harmonic transition-state theory on optB88-vdW//rev-vdW-DF2 run on the reaction CH3CH2OH* → CH3CH2O* + H* on Ru(0001) precovered with 2.9 CH2CHCH2 per nm², 1.02 nm² cell (remark: the same calculation in rev-vdW-DF2 missed its lab check on clean surfaces' barriers; any barrier to entering the layer is left out) finished: log10 of the probability of reaction per impinging gas molecule at 300 °C, provided the layer does not block it = -0.5
harmonic transition-state theory on RPBE//rev-vdW-DF2 run on loss of one H atom from adsorbed HCOOH to the Mo(321) surface, leaving COOH* and H*, at a fluorine precoverage of 10.8 atoms per nm², supercell area of 1.11 nm² (remark: any barrier to entering the layer is left out) finished: log10 of the probability of reaction per impinging gas molecule at 300 °C, provided the layer does not block it = -14.5
harmonic transition-state theory on optB88-vdW//rev-vdW-DF2 run on reaction Rh(acac)(cod)* → Rh(cod)* + acac* on Rh(211) precovered with 11.2 B per nm², 1.78 nm² cell, acac: acetylacetonate, cod: 1,5-cyclooctadiene (remark: the same calculation in rev-vdW-DF2 missed its lab check on clean surfaces' barriers; may be too fast, as any rise to the separated fragments isn't counted) finished: log10 of the reaction probability per gas-surface collision at 300 °C = 0.0